We ran PBEsol (partly with r²SCAN force constants) + T-matrix and Boltzmann transport on C_As in cubic gallium monoarsenide (charge state -1, free-carrier scattering neglected, defect concentration 1 × 10²⁰ cm⁻³) (remark: the same calculation in r2SCAN missed its lab check on dopants that give free carriers; the defect's scattering is probably a little low) and found that its mean defect scattering rate of 0.5 THz phonons is 0.016 ns⁻¹, its mean defect scattering rate of 1 THz phonons is 0.34 ns⁻¹, its mean defect scattering rate of 1.5 THz phonons is 3.4 ns⁻¹, its mean defect scattering rate of 2 THz phonons is 22 ns⁻¹, its mean defect scattering rate of 3 THz phonons is 77 ns⁻¹ and its mean defect scattering rate of 4 THz phonons is 25 ns⁻¹.
When a Zn atom (bonded to 3 O; to 4 O without the defect; 2.47 Å from the defect) at an O vacancy holding one H (charge -1; as H on metal; the missing O was bonded to 2 Ga and 2 Zn; nearest metals Ga at 1.8 Å, Zn at 2.5 Å, Ga at 2.9 Å, In at 3.3 Å and Zn at 3.5 Å) in low-density non-crystalline InGaZnO4 (mass density 5.24 g/cm³) is calculated with DFT-r2SCAN (remark: such values missed their lab check; a learned potential made the glass; it may ionize in a larger cell; metals trap two of the electrons, and in HSE06 such forms are almost never as stable as charge +1; includes a lasting rearrangement of the glass), the zinc-67 quadrupolar coupling C_Q is 53.0 MHz and the asymmetry parameter of the nuclear quadrupole interaction is 0.44.
We ran a collision-limit estimate on r²SCAN-D4//PBE0-D3(BJ) on the gas-phase reaction MgCl(SMe) → MgCl + SMe (remark: not checked against measurements) and found that its log10 of an upper bound on the high-pressure rate constant in s⁻¹ at 200 °C is -15.1, its log10 of an upper bound on the high-pressure rate constant in s⁻¹ at 300 °C is -9.5 and its log10 of an upper bound on the high-pressure rate constant in s⁻¹ at 400 °C is -5.5.
We ran rev-vdW-DF2//r²SCAN+rVV10 on a neutral Sn atom on Si's site in (110) face of silicon capped with chlorine atoms (lateral cell area of 1.25 nm²) (remark: r2SCAN+rVV10 missed its lab check; includes the strain of a crowded layer) and found that its E(top layer) − E(layer 6) is 0.13 eV, its subsurface segregation energy from layer 6 to layer 2, negative if favored is -0.08 eV, its E(layer 3) − E(layer 6) is -0.06 eV and its ΔE(6→4), negative when favorable is -0.04 eV.
When an O atom (bonded to 2 In and 1 Zn; 3.57 Å from the defect) at interstitial H (charge -1; as H on metal; nearest metals Zn at 1.6 Å, In at 2.1 Å, Ga at 2.7 Å, Zn at 2.8 Å and In at 3.2 Å) in amorphous indium gallium zinc oxide with an atomic ratio of In:Ga:Zn = 2:1:1 is calculated with DFT-r2SCAN (remark: not checked against measurements; a learned potential made the glass; usually not the lowest form at this charge; without the cell's charged background, about 0.2 eV higher per unit of positive charge; with the core hole its sign may differ), the ΔEB(O 1s, initial state) with respect to the pristine-film O average is -0.43 eV and the O 1s binding energy shift in the initial-state approximation, relative to the same atom without the defect is -0.28 eV.
When the bond scission of adsorbed BH2F that gives BHF* and H* on ruthenium (0001) is calculated with optB88-vdW//rev-vdW-DF2 (remark: the same calculation in rev-vdW-DF2 missed its lab check; a bond is so stretched that an adsorbate may be little more than its pieces; a reactant or product has no intact minimum), the ETS − EIS, with the adsorbed reactant as initial state is 0.09 eV.
When randomly placed Os atoms on Al sites in AlOs (Pm-3m) (concentration 12% on the aluminum sublattice, 6.1 per 100 sites overall) is calculated with DFT-PBEsol, the RMS atomic displacement from lattice sites is 0.08 Å and the largest principal strain against the perfect crystal at equal volume (in any cell, uncertain by up to 2 points) is 0.6 %.
We ran r²SCAN-D4/SMD//B3LYP-D4 on the aqueous cleavage of the Ga-N bond of Ga(OH)2(H2O)-NHGa(OH)2(H2O) (a cluster model of GaN) by NH2OH (by its O) (plus 3 explicit H2O, etchant conc. 1 M, route beginning with attachment of the incoming group to the metal) (remark: this method missed its lab check; includes the metal's uptake of water; the metal may hold too few waters; forms with a further bridge, which can be much lower, were left out) and found that its free energy of the pre-reaction complex with respect to the isolated reactants at 25 °C is -24.7 kJ mol⁻¹, its ΔG‡(TS1) vs. separated reactants (Ga–O formation, 25 °C) is 17.2 kJ mol⁻¹, its G(intermediate) − G(separated reactants) at 25 °C (bond intact, new non-aqua ligand on the metal) is -20.8 kJ mol⁻¹, its free energy of the second transition state (Ga–N bond breaking) relative to the isolated reactants at 25 °C is 33.0 kJ mol⁻¹ and its ΔG of the product complex vs. separated reactants (25 °C) is -37.1 kJ mol⁻¹.